Calculated properties

Task: estimate the PBE+D3(BJ) result for a two-dimensional structure of AlOCl in Pmmn (layer count 3).
Answer: computed band gap 5.75 eV

Task: estimate the PBE+D3(BJ) result for neutral interstitial sulfur (S_i) in ordered Hf0.5Zr0.5S2 in P2/m (24-site supercell, all Δμ = 0 relative to the elemental phases).
Answer: defect formation energy 1.26 eV